DFT results

Task: estimate the r2SCAN+U result for CoPtGa₂O₆ (space group R3).
Answer: heat of formation -1.52 eV per atom

Q: What does r2SCAN give for MnInSi (space group P-1)?
A: The heat of formation is -0.15 eV per atom.